Calculated properties

DFT (r2SCAN) gives Zr2TeSe3 in Cm a near-Fermi-level density of states (DOS, window half-width ≈ 0.4 eV) of 0.302 states/eV per atom, a shear modulus (VRH average) of 21.27 GPa, a Young's modulus (Voigt–Reuss–Hill average) of 54.68 GPa, a maximum zone-centre phonon frequency ω_max of the modelled cell of 242.2 cm-1, a mixing enthalpy with respect to C2/m ZrTe2 and C2/m ZrSe2 of 54.46 meV atom⁻¹ and a polycrystalline Poisson's ratio ν (Hill average) of 0.285. DFT (PBEsol) predicts that SrCa2YPd in P4/mmm has a near-Fermi-level density of states (DOS, window half-width ≈ 0.4 eV) of 0.894 states/eV per atom. hybrid DFT (HSE06) predicts that the (100) surface of YFeIrSi2 in I-4m2 (4.0 Å film) has a vacuum work function of 3.99 eV. DFT (r2SCAN) gives neutral Al_As (site 5 of 5) in In4Al2PAs5 in P3m1 (36-site supercell) a mean outward relaxation of the nearest neighbours around the defect of 0.034 angstrom and a max. displacement of host atoms of 0.193 angstrom. hybrid DFT (HSE06) predicts that the MgBeSe2 (110) surface in I-42d (thickness t = 8.0 Å) has an ionization potential of 6.72 eV. PET-OMAD-S (machine-learned potential) predicts that Ta2Mo2C3 in C2/m has a heat of formation of -0.45 eV per atom. SCAN predicts that Ga substituting for B in Ta3B2 in P4/mbm (25% Ga) (remark: doubtful: the average over energy may be far from the value at the Fermi level itself, and can even change the other way) has a near-Fermi-level density of states (DOS, window half-width ≈ 0.4 eV) of 0.313 states/eV per atom. r2SCAN+D3(BJ) predicts that Al2Se3 in Cmc2_1 has a D_calc of 4.236 g/cc, an average nearest-neighbor distance of 2.396 angstrom, a length of lattice vector a of 3.769 angstrom, a b-axis lattice constant of 19.61 angstrom, a c lattice constant of 6.171 angstrom and a mean bond length at the Se site for 3-fold coordination of 2.487 angstrom. When Al2Se3 (defect wurtzite, P63mc) is measured, the density is 3.91 g/cm³.